Simulation summary

[r²SCAN] tetragonal ZrIrPdZn intermetallic (space group I-4m2): interband imaginary permittivity ε″ at 0.5 eV = 26, interband imaginary permittivity ε″ at 0.75 eV = 20, interband imaginary permittivity ε″ at 1 eV = 35, interband imaginary permittivity ε″ at 1.25 eV = 27, interband imaginary permittivity ε″ at 1.5 eV = 23, interband imaginary permittivity ε″ at 2 eV = 22
[r²SCAN] monoclinic sodium niobium chloride (Na2Nb3Cl9) (space group C2/m): zz component of the Na electric-field-gradient tensor in its principal axis system = -0.58 ×10²¹ V/m², asymmetry parameter η of the Na EFG tensor = 0.70, absolute value of the nuclear quadrupole coupling constant of sodium = 1.45 MHz, highest Na NQR frequency = 0.783 MHz
[r²SCAN] orthorhombic Pd6Cu2Ag intermetallic (space group Fmmm): optical reflectivity R at 450 nm = 58 %, optical reflectivity R at 550 nm = 64 %, optical reflectivity R at 633 nm = 67 %, optical reflectivity R at 650 nm = 68 %
[r²SCAN] tetragonal RhCuSn4 intermetallic (space group I41/amd): ΔE_f = -0.2 eV atom⁻¹
[r²SCAN] SrMg5Ir2 (space group Immm): interband imaginary permittivity ε″ at 0.5 eV = 52, interband imaginary permittivity ε″ at 0.75 eV = 40, interband imaginary permittivity ε″ at 1 eV = 31, interband imaginary permittivity ε″ at 1.25 eV = 23, interband imaginary permittivity ε″ at 1.5 eV = 20, interband imaginary permittivity ε″ at 2 eV = 16
[r2SCAN+rVV10] trigonal GeInSe3 (space group P-31m): zz component of the In electric-field-gradient tensor in its principal axis system = -1.75 ×10²¹ V/m², asymmetry parameter η of the In EFG tensor = 0.00, absolute value of the nuclear quadrupole coupling constant of indium = 32.7 MHz, highest In NQR frequency = 5.46 MHz, zz component of the Ge electric-field-gradient tensor in its principal axis system = -6.87 ×10²¹ V/m², asymmetry parameter η of the Ge EFG tensor = 0.00
[r²SCAN] tetragonal hafnium tantalum carbide (Hf4TaC5) (space group I4/m): elastic tensor component C11 = 561 GPa, elastic tensor component C12 = 123 GPa, elastic tensor component C13 = 115 GPa, elastic tensor component C33 = 563 GPa, elastic tensor component C44 = 202 GPa, elastic tensor component C66 = 211 GPa
[r²SCAN] rhombohedral Ba2Pd3Ag intermetallic (space group R-3m): electronic density of states at the Fermi level N(E_F) = 0.57 per eV per atom
[r2SCAN+SOC] C8H12N6O4 (space group P21/c): valence-band spin splitting Δ_v = 0.00 meV, valence-band linear Rashba/Dresselhaus spin-splitting coefficient = 0.00 eV Å, conduction-band spin splitting = 0.00 meV, conduction band spin splitting parameter α_c = 0.00 eV Å
[r2SCAN+rVV10] monoclinic IrLa6S2Se3 (space group C2/m): product of resistivity and electron mean free path along the least favourable axis = 43.4 ×10⁻¹⁶ Ω m²
[r²SCAN] tetragonal KO2SU (space group P4mm): mean K Bader volume = 18.9 Å³, mean U Bader volume = 16.8 Å³, mean O Bader volume = 16.4 Å³, mean S Bader volume = 29.4 Å³
[r2SCAN+rVV10] C16H18CuN4O12 (space group P-1): shear elastic modulus = 12.3 GPa, Young's modulus = 32.2 GPa, Poisson ratio (ν) = 0.30, ρ_calc = 1.95 g/cm^3, inverse volume compressibility = 19.8 GPa, universal elastic anisotropy (A_U) = 8.5
[r²SCAN] orthorhombic cesium indium oxide (CsIn3O5) (space group Pnma): closest In–O contact distance = 2.08 Å, closest Cs–O contact distance = 3.04 Å
[HSE] monoclinic rubidium cadmium uranium selenide (Rb2CdUSe4) (space group P2/m): calculated E_g = 2.4 eV
[HSE] trigonal cesium rubidium rhodium fluoride (CsRbRhF6) (space group P3m1): calculated E_g = 2.4 eV
[r²SCAN] Ni3PdPt12 (space group P4/mmm): Ni 3d electron count per atom (filled states) = 8.7, nickel 3d band centre (filled states only, Fermi level at zero) = -2.05 eV, Pd 4d electron count per atom (filled states) = 9.3, palladium 4d band centre (filled states only, Fermi level at zero) = -2.82 eV, Pt 5d electron count per atom (filled states) = 8.9, platinum 5d band centre (filled states only, Fermi level at zero) = -3.55 eV
[r²SCAN] orthorhombic titanium tungsten silicide (Ti2WSi6) (space group C222): Fermi-level density of states g(E_F) in the presence of SOC = 0.25 per eV per atom, cohesive energy including spin-orbit coupling = 5.43 eV atom⁻¹
[r2SCAN+rVV10] triclinic C8H2Ag5N5O9 (space group P-1): elastic tensor component C45 = -0.3 GPa, elastic tensor component C46 = 0.3 GPa, elastic tensor component C56 = 0.0 GPa
[r2SCAN+U shifted to the HSE06 gap] monoclinic copper nickel vanadium oxide (CuNiV4O12) (space group C2): refractive index at 589 nm at 8° to the c axis = 2.02, index of refraction at 589 nm approximately perpendicular to the bc-plane = 2.16, n_b(589 nm) = 2.16
[r2SCAN+rVV10] monoclinic Br4GaIPb (space group C2/m): average Pb Bader charge = 1.12 e, average Ga Bader charge = 1.41 e, average I Bader charge = -0.41 e, average Br Bader charge = -0.53 e
[r2SCAN+rVV10] orthorhombic cesium copper zirconium selenide (Cs2Cu2ZrSe4) (space group C222): DOS-weighted average of E − E_VBM over occupied Se 4p states = -2.42 eV
[r²SCAN] triclinic MgO7Se2 (space group P-1): K_0 = 29 GPa
[r2SCAN+rVV10] Na3Ce2NpSe6 (space group C2/m): unsigned on-site spin magnetic moment (Ce, w/ SOC) = 1.02 μ_B, unsigned on-site spin magnetic moment (Np, w/ SOC) = 3.56 μ_B, net spin moment with SOC = 5.85 μB per formula unit
[r2SCAN+rVV10] Ba2PdBi2 (space group C2/m): average Ba Bader charge = 1.21 e, average Pd Bader charge = -0.75 e, average Bi Bader charge = -0.83 e